We ran WC on Hf2Ge (I4/mcm) (+0.8% biaxial strain in the (110) plane) (remark: doubtful) and found that its density of states within about 0.2 eV of the Fermi energy is 0.419 states/eV per atom.

When Sc4Ir3 (R-3m, no. 166) (+1% uniaxial strain along [11-20]) is calculated with AM05, the density of states within about 0.2 eV of the Fermi energy is 0.598 states/eV per atom.

When WPt4Ni3 (I4/mmm, no. 139) is calculated with HSE12s (remark: doubtful: the average over energy may be far from the value at the Fermi level itself, and can even change the other way), the density of states within about 0.2 eV of the Fermi energy is 0.686 states/eV per atom.

We ran r2SCAN-L on GaSe (Fm-3m) and found that its density of states within about 0.2 eV of the Fermi energy is 0.444 states/eV per atom, its mean Fermi velocity ⟨vF⟩ is 8.999 10⁵ m/s and its total energy with respect to the I4/mmm structure is 39.21 meV/atom.

When RuPd5 (C2/m, no. 12) (+1.6% uniaxial strain along [100], other dimensions held) is calculated with PBEsol, the density of states within about 0.2 eV of the Fermi energy is 1.641 states/eV per atom, the E(ε) − E(0) is 3.909 meV/atom and the longitudinal stress in uniaxial tension (+) or compression (−) is 5.347 GPa.

We ran OFR2 on Zr2V2B3 (C2/m, no. 12) (+2% biaxial strain in the (010) plane) and found that its density of states within about 0.2 eV of the Fermi energy is 0.692 states/eV per atom.

When W2NiAl3 (R-3m, no. 166) is calculated with OFR2, the density of states within about 0.2 eV of the Fermi energy is 0.424 states/eV per atom.

We ran r2SCAN on NbW (Amm2, no. 38) (-0.8% uniaxial strain along [001]) and found that its density of states within about 0.2 eV of the Fermi energy is 0.649 states/eV per atom, its E(ε) − E(0) is 0.464 meV/atom and its longitudinal stress in uniaxial tension (+) or compression (−) is -1.212 GPa.

When SrCuSe2 (P4/mmm, no. 123) is calculated with MS-B86bl, the density of states within about 0.2 eV of the Fermi energy is 0.285 states/eV per atom and the mean Fermi velocity ⟨vF⟩ is 7.457 10⁵ m/s.

We ran r2SCAN+rVV10 on TiRe2S4Se2 (P3m1, no. 156) (at 1 GPa) and found that its density of states within about 0.2 eV of the Fermi energy is 0.556 states/eV per atom.

When Au4AgSb (Cmmm) is calculated with r2SCAN, the density of states within about 0.2 eV of the Fermi energy is 0.301 states/eV per atom.

When Hf2Nb2B3 (C2/m, no. 12) is calculated with optPBE-vdW, the density of states within about 0.2 eV of the Fermi energy is 0.479 states/eV per atom.

We ran TM on TlInSe (C2/m, no. 12) (+0.5% biaxial strain in the (001) plane) and found that its density of states within about 0.2 eV of the Fermi energy is 0.201 states/eV per atom.

We ran r2SCAN+rVV10 on NbSnPtTe6 (R3, no. 146) (+1% biaxial strain in the (0001) plane) (remark: doubtful) and found that its density of states within about 0.2 eV of the Fermi energy is 0.437 states/eV per atom.

We ran PBEsol on Cr4CoNiB4 (Pmmm, no. 47) (+2% biaxial strain in the (100) plane) and found that its density of states within about 0.2 eV of the Fermi energy is 0.688 states/eV per atom, its E(ε) − E(0) is 9.548 meV/atom and its mean biaxial stress (tension positive) is 8.698 GPa.

We ran OFR2 on AsS2 (P-3m1) and found that its density of states within about 0.2 eV of the Fermi energy is 0.474 states/eV per atom.

We ran LDA on Au2SnSb2 (R-3m, no. 166) (-3% biaxial strain in the (0001) plane) and found that its density of states within about 0.2 eV of the Fermi energy is 0.463 states/eV per atom, its E(ε) − E(0) is 6.177 meV/atom and its mean biaxial stress (tension positive) is -1.503 GPa.

When Pt3Ni (P4/mmm, no. 123) (+1.6% uniaxial strain along [001]) is calculated with WC, the density of states within about 0.2 eV of the Fermi energy is 1.511 states/eV per atom, the mean Fermi velocity ⟨vF⟩ is 3.278 10⁵ m/s, the spin polarization near the Fermi level is -20.82 % and the largest single-site spin moment (m_max) is 0.745 μ_B.

When Nb5Mn (P4/mmm, no. 123) (+1% uniaxial strain along [100]) is calculated with r2SCAN, the density of states within about 0.2 eV of the Fermi energy is 0.931 states/eV per atom, the E(ε) − E(0) is 0.885 meV/atom and the longitudinal stress in uniaxial tension (+) or compression (−) is 1.752 GPa.

We ran LDA on Ti3Rh2In3 (P-62m, no. 189) and found that its density of states within about 0.2 eV of the Fermi energy is 0.622 states/eV per atom.

When TaPt2Se3Te3 (Cm, no. 8) (at 4 GPa) is calculated with optB88-vdW (remark: doubtful: the average over energy may be far from the value at the Fermi level itself, and can even change the other way), the density of states within about 0.2 eV of the Fermi energy is 0.499 states/eV per atom.

We ran LDA on VIrRhCo (Pmmm, no. 47) and found that its density of states within about 0.2 eV of the Fermi energy is 0.611 states/eV per atom and its mean Fermi velocity ⟨vF⟩ is 4.212 10⁵ m/s.

When ordered Cu4Sn0.5Ge0.5 (P422, no. 89) is calculated with r2SCAN+SOC, the density of states within about 0.2 eV of the Fermi energy is 0.236 states/eV per atom.

When Mn4GaC2As (P-6m2, no. 187) (at 4.5 GPa) is calculated with mTASK, the density of states within about 0.2 eV of the Fermi energy is 0.343 states/eV per atom, the spin polarization near the Fermi level is 14.85 % and the largest single-site spin moment (m_max) is 3.109 μ_B.

When W3Mo2 (Fmmm) (-0.75% uniaxial strain along [001]) is calculated with r2SCAN, the density of states within about 0.2 eV of the Fermi energy is 0.463 states/eV per atom and the longitudinal stress in uniaxial tension (+) or compression (−) is -2.783 GPa.

When Rh7In (Fm-3m) is calculated with LDA, the density of states within about 0.2 eV of the Fermi energy is 1.071 states/eV per atom.

When MnCo7 (Fm-3m, no. 225) is calculated with PBEsol, the density of states within about 0.2 eV of the Fermi energy is 1.456 states/eV per atom, the spin polarization near the Fermi level is -18.52 % and the largest single-site spin moment (m_max) is 1.876 μ_B.

When vanadium(IV) oxide(R) (+4.5% shear strain between [001] and [100]) is calculated with BEEF-vdW, the density of states within about 0.2 eV of the Fermi energy is 0.543 states/eV per atom, the spin polarization near the Fermi level is 99.49 %, the largest single-site spin moment (m_max) is 1.074 μ_B, the E(ε) − E(0) is 7.835 meV/atom and the σ_shear is 5.494 GPa.

When ordered Ta0.5Nb0.5Pd3 (P-6m2, no. 187) (+2% biaxial strain in the (11-20) plane, other dimensions held) is calculated with HSEsol+SOC, the density of states within about 0.2 eV of the Fermi energy is 0.393 states/eV per atom.

We ran AM05 on Sc5SeP4 (R-3m, no. 166) and found that its density of states within about 0.2 eV of the Fermi energy is 0.225 states/eV per atom.

When Ag3In2 (Fddd, no. 70) is calculated with PBEsol (remark: doubtful: the k-mesh, or the interpolation on it, may be too coarse), the density of states within about 0.2 eV of the Fermi energy is 0.295 states/eV per atom.

We ran r2SCAN on MoCrPt6 (P4/mmm, no. 123) (+2% biaxial strain in the (100) plane) and found that its density of states within about 0.2 eV of the Fermi energy is 0.767 states/eV per atom, its spin polarization near the Fermi level is 44.81 %, its largest single-site spin moment (m_max) is 3.567 μ_B, its E(ε) − E(0) is 11.13 meV/atom and its mean biaxial stress (tension positive) is 5.690 GPa.